DFT results

With PET-OMAD-S (machine-learned potential), we obtain for zincblende AlP [F-43m] ((111) plane strained biaxially by -3%) an average lattice thermal conductivity at 300 K of 86.73 W m-1 K-1, an in-plane (⊥ c) lattice thermal conductivity at 300 K of 83.78 W m-1 K-1, a c-axis component of the lattice thermal conductivity tensor at 300 K of 92.63 W m-1 K-1 and an orientation-averaged phonon thermal conductivity at 300 K for isotopically pure material of 86.73 W m-1 K-1. Measurements on unstrained AlP (F-43m) find a thermal conductivity of 0.9 W/(cm K) (300 K). Measurements on unstrained AlP (zincblende, F-43m) find a thermal conductivity of 90 W/(m K) (298 K).
With r2SCAN, we obtain for cubic ordered MgS0.25Se0.75 [Pm-3m] (under uniaxial strain of +1.6% in the [110] direction) (remark: doubtful: the k-mesh, or the interpolation on it, may be too coarse) an average lattice thermal conductivity at 300 K of 6.396 W m-1 K-1 and an orientation-averaged phonon thermal conductivity at 300 K for isotopically pure material of 6.466 W m-1 K-1.
With r2SCAN, we obtain for Li2WO4 [Fd-3m] an average lattice thermal conductivity at 300 K of 1.916 W m-1 K-1 and an orientation-averaged phonon thermal conductivity at 300 K for isotopically pure material of 1.933 W m-1 K-1.
With PET-OMAD-S (machine-learned potential), we obtain for tetragonal ordered Mg0.5Zn0.5Te [P-4m2] (2/2 SL) an average lattice thermal conductivity at 300 K of 8.565 W m-1 K-1, an in-plane (⊥ c) lattice thermal conductivity at 300 K of 9.534 W m-1 K-1, a c-axis component of the lattice thermal conductivity tensor at 300 K of 6.627 W m-1 K-1 and an orientation-averaged phonon thermal conductivity at 300 K for isotopically pure material of 8.812 W m-1 K-1.
With r2SCAN, we obtain for zincblende BeO (pressurized to 8 GPa) an average lattice thermal conductivity at 300 K of 499.7 W m-1 K-1 and an orientation-averaged phonon thermal conductivity at 300 K for isotopically pure material of 514.1 W m-1 K-1. When BeO (P63mc) at ambient pressure is measured, the thermal conductivity is 272 W/(m K) (ceramic, 300 K, 2% porosity).
With PET-OMat-S (machine-learned potential), we obtain for tetragonal potassium rubidium magnesium phosphide (KRbMg2P2) [P4mm] an average lattice thermal conductivity at 300 K of 2.443 W m-1 K-1, an in-plane (⊥ c) lattice thermal conductivity at 300 K of 3.220 W m-1 K-1, a c-axis component of the lattice thermal conductivity tensor at 300 K of 0.889 W m-1 K-1 and an orientation-averaged phonon thermal conductivity at 300 K for isotopically pure material of 2.472 W m-1 K-1.
Calculations on tetragonal Tl2PBi [I-42d] with PBEsol (remark: doubtful; metallic, and in good metals electrons carry most of the heat; the lattice part leaves out scattering by electrons, so may be too high) yield an average lattice thermal conductivity at 300 K of 0.738 W m-1 K-1, an in-plane (⊥ c) lattice thermal conductivity at 300 K of 0.822 W m-1 K-1 and an orientation-averaged phonon thermal conductivity at 300 K for isotopically pure material of 0.739 W m-1 K-1.
With PBEsol, we obtain for zinc-blende GaN [F-43m] (remark: doubtful) an average lattice thermal conductivity at 300 K of 210.5 W m-1 K-1. Experimentally, GaN (phase not stated) has a thermal conductivity of 2.3 W/(cm K) (single crystal, 298 K, freestanding, 200 um thick, steady-state four-probe).